DFT results

(11-20)-oriented ordered Zr2CTe0.5Se0.5 surface (P-6m2), 3.5 Å thick film
functional: r²SCAN
E_surf: 1.38 J m-2

(11-20)-oriented Li2Ba2SbBi surface (P-6m2), 12.3 Å thick film
functional: PET-OMat-S (machine-learned potential)
E_surf: 0.56 J m-2

(010)-oriented Al2B3As3Sb2 surface (Imm2), 7.5 Å thick film
functional: GGA-PBEsol
remark: doubtful: the cells may differ in a second way, such as a distortion that only some of them made, so their differences needn't come from the stated change
E_surf: 0.73 J m-2

(100)-oriented BeZn2Te3 surface (Imm2), 6.3 Å thick film
functional: HSE06
E_surf: 0.33 J m-2

(11-20)-oriented SrLaIr2Ga2 surface (P-3m1), 4.3 Å thick film
functional: GGA-PBEsol
E_surf: 1.00 J m-2

(010)-oriented Pd3Sb2 surface (Ibam), 5.4 Å thick film
functional: MACE-MPA-0 (machine-learned potential)
E_surf: 0.44 J m-2

(100)-oriented CoGe2 surface (C2/m), 10.8 Å thick film
functional: HISS
remark: doubtful: it includes the strain energy of another functional's geometry
E_surf: 1.24 J m-2

(110)-oriented ScZrRuIn surface (P4mm), 6.8 Å thick film
functional: r2SCAN+SOC
remark: doubtful: it includes the strain energy of another functional's geometry
E_surf: 1.60 J m-2

(11-20)-oriented 6R-CaSi2 surface, 7.7 Å thick film
functional: MACE-MPA-0 (machine-learned potential)
E_surf: 0.87 J m-2

(100)-oriented ordered Mg0.75Zn0.25Ga surface (Immm), 6.0 Å thick film
functional: r2SCAN+SOC
remark: doubtful: it includes the strain energy of another functional's geometry
E_surf: 0.64 J m-2

(100)-oriented La2ScTe2S2 surface (I4/mmm), 4.8 Å thick film
functional: LDA
remark: doubtful: it includes the strain energy of another functional's geometry
E_surf: 0.59 J m-2

(010)-oriented Mg3WO6 surface (P21/c), 10.6 Å thick film
functional: r²SCAN
E_surf: 1.29 J m-2